Simulation summary

the reaction CH3CHCH2* → CH2CHCH2* + H* on Mo(321) was studied in r2SCAN+rVV10//rev-vdW-DF2 (remark: the same calculation in rev-vdW-DF2 missed its lab check), where its E_a from the adsorbed reactant equals 0.35 eV and its transition-state energy referenced to the vapour-phase reactant equals -1.70 eV. HCO* → CH* + O* on Rh(211) was studied in rev-vdW-DF2 (remark: this method missed its lab check), where its E_a from the adsorbed reactant equals 0.69 eV. the dissociation of adsorbed CH2C(C)CH to adsorbed CH2CC and CH on the Ru(0001) surface with CN preadsorbed at a coverage of 3.9 nm⁻² (1.02 nm² cell) was studied in r2SCAN+rVV10//rev-vdW-DF2 (remark: the same calculation in rev-vdW-DF2 missed its lab check on clean surfaces' barriers), where its E_a from the adsorbed reactant equals 0.75 eV and its change in apparent activation energy relative to the clean surface, both measured from the gas phase equals 0.58 eV. Within RPBE//rev-vdW-DF2, *CH3NHC → *CH3NC + *H on the Al/Co-terminated CoAl(110) facet is found to have an E_a from the adsorbed reactant of 1.50 eV. the reaction C6H6* → cyclo[CCHCHCHCHCH]* + H* on Si-terminated tetragonal MoSi2(112) was studied in RPBE//rev-vdW-DF2 (remark: the reactant is unbound in this method, so this means little), where its E_a from the adsorbed reactant equals 0.88 eV. Within RPBE//rev-vdW-DF2, the reaction Si2H6* → 2 SiH3* on Ni/Si-terminated NiSi(111) precovered with 2.6 Si per nm² (1.16 nm² cell) (remark: the reactant is unbound in this method, so this means little) is found to have an E_a from the adsorbed reactant of 1.07 eV. Within rev-vdW-DF2, the reaction CH3C* → CH2C* + H* on Ni-terminated δ-Ni2Si(100) (axes b < a < c) (remark: this method missed its lab check) is found to have an E_a from the adsorbed reactant of 0.44 eV. Within RPBE//rev-vdW-DF2, the reaction CH2CHCHCHO* → CH2CHCHCO* + H* on Ir(211) is found to have an E_a from the adsorbed reactant of 0.68 eV. Within rev-vdW-DF2, the reaction AlH(CH3)Cl* → AlHCl* + CH3* on Al/Ni-terminated NiAl(110) (remark: this method missed its lab check) is found to have an E_a from the adsorbed reactant of 0.77 eV and a transition-state energy referenced to the vapour-phase reactant of -1.17 eV. Within RPBE//rev-vdW-DF2, surface decomposition of SiHOCH3* to SiOCH3* + H* on the Si termination of NbSi2(10-12) (remark: the surface itself rearranges) is found to have an E_a from the adsorbed reactant of 0.01 eV. the dissociation of adsorbed SiH3SiH2SiH2 into adsorbed SiH3SiH2 and SiH2 on the Si-terminated NiSi2(111) surface was studied in rev-vdW-DF2 (remark: this method missed its lab check), where its E_a from the adsorbed reactant equals 0.68 eV. the reaction CH3NCCH2* → CH2CNCH2* + H* on Si-terminated IrSi(011) (axes b < a < c) was studied in RPBE//rev-vdW-DF2, where its E_a from the adsorbed reactant equals 1.69 eV and its transition-state energy referenced to the vapour-phase reactant equals 0.06 eV. Within rev-vdW-DF2, the reaction TiH(NH2)Cl* → TiHCl* + NH2* on N/Ti-terminated TiN(100) (remark: this method missed its lab check) is found to have an E_a from the adsorbed reactant of 1.57 eV. *SiI2 → *SiI + *I on the Co/Si-terminated CoSi(100) facet was studied in optB88-vdW//rev-vdW-DF2 (remark: the same calculation in rev-vdW-DF2 missed its lab check), where its E_a from the adsorbed reactant equals 0.14 eV and its transition-state energy referenced to the vapour-phase reactant equals -3.29 eV. the elementary step Mo(NH3)Cl* → MoCl* + NH3* on the Mo/N termination of β-Mo2N(001) was studied in rev-vdW-DF2 (remark: this method missed its lab check), where its E_a from the adsorbed reactant equals 0.83 eV. the surface reaction SiBr2N(CH3)2(ad) → N(CH3)2(ad) + SiBr2(ad) on Si-terminated TiSi2(021) (C49 phase, axis order a < c < b) was studied in rev-vdW-DF2 (remark: this method missed its lab check), where its E_a from the adsorbed reactant equals 0.38 eV. Within RPBE//rev-vdW-DF2, the dissociation of adsorbed Mo(C6H6)2 into adsorbed Mo(C6H6) and C6H6 on the Si-terminated Mo3Si(110) surface (remark: the path may rise further; only an estimate, as no saddle converged) is found to have an E_a from the adsorbed reactant of 2.04 eV and a transition-state energy referenced to the vapour-phase reactant of 2.01 eV. Within rev-vdW-DF2, the reaction SiClI3* → SiClI2* + I* on Si-terminated ZrSi2(021) (axes c < a < b) (remark: this method missed its lab check; the path may rise further; only an estimate, as no saddle converged; the top lies below the separated reactants or products) is found to have an E_a from the adsorbed reactant of -0.01 eV and a transition-state energy referenced to the vapour-phase reactant of -0.93 eV. Within rev-vdW-DF2, Zn(acac)* → Zn* + acac* on the Cu(111) surface (acac: acetylacetonate) (remark: this method missed its lab check) is found to have an E_a from the adsorbed reactant of 0.88 eV. *CH3CCHC → *CH2CCHC + *H on the Al/Ir-terminated IrAl(110) facet was studied in optB88-vdW//rev-vdW-DF2 (remark: the same calculation in rev-vdW-DF2 missed its lab check), where its E_a from the adsorbed reactant equals 0.73 eV. Within r2SCAN+rVV10//rev-vdW-DF2, the decomposition of adsorbed Al(N(CH3)2)2(Me-amd) to adsorbed Al(N(CH3)2)(Me-amd) and N(CH3)2 on the (110) surface of RhAl terminated by aluminum and rhodium (Me-amd: N,N'-dimethylacetamidinate) (remark: the same calculation in rev-vdW-DF2 missed its lab check; the barrier may be far too high, as the path may not begin at the reactant's lowest pose) is found to have an E_a from the adsorbed reactant of 0.80 eV and a transition-state energy referenced to the vapour-phase reactant of -2.07 eV. surface decomposition of Al(C2H5)I2* to Al(C2H5)I* + I* on the Al termination of Al3Ta(110) was studied in rev-vdW-DF2 (remark: this method missed its lab check), where its E_a from the adsorbed reactant equals 0.32 eV and its transition-state energy referenced to the vapour-phase reactant equals -1.94 eV. Within optB88-vdW//rev-vdW-DF2, the dissociation of adsorbed Ta(CH3O)4 into adsorbed Ta(CH3O)3 and CH3O on the Si-terminated TaSi2(10-12) surface (remark: the same calculation in rev-vdW-DF2 missed its lab check) is found to have an E_a from the adsorbed reactant of 0.73 eV. RhCl(CO)* dissociation to Rh(CO)* + Cl* on Si-terminated RhSi(011), a MnP-type structure indexed with b < a < c was studied in rev-vdW-DF2 (remark: this method missed its lab check), where its E_a from the adsorbed reactant equals 0.35 eV.